When an unsaturated bond on a Si atom bonded to three other Si atoms, close to the interface of HfSiO4 on Si(001) (0.6 Å into the Si from interface 1, the upper (001) face of Si against HfSiO4, total charge 0, reaction: among the atoms of Si• + HCl, a step that breaks Cl-H and forms Si-H) is calculated with r2SCAN+rVV10 (remark: one path at one site in one model; a more direct path may be much lower; not checked against measurements), the ΔETS vs. DB⁰ + HCl(g) is 0.21 eV.